Computed values

DFT-HSE06 run on Y2FeAl4Ge2 [I4/mmm] finished: DOS near E_F (about ±0.4 eV) = 0.295 states/eV per atom
MS1 run on HfZrAg [P4/nmm] finished: DOS near E_F (about ±0.4 eV) = 0.898 states/eV per atom
DFT-HSE06 run on CaMnIn4Se8 [R3m], Si substituting for In (6-fold site), 1 in 8 finished: DOS near E_F (about ±0.4 eV) = 0.084 states/eV per atom, spin polarization near the Fermi level = -11.13 %, net μ_spin per cell = 9.922 μ_B, maximum site-projected spin moment = 4.507 μ_B
DFT-PBEsol run on Y2ZnAl3 [Fmmm], neutral missing Y atom (VY) (next to 8 Al, 2 Y and 4 Zn), 36-atom supercell finished: DOS near E_F (about ±0.4 eV) = 0.508 states/eV per atom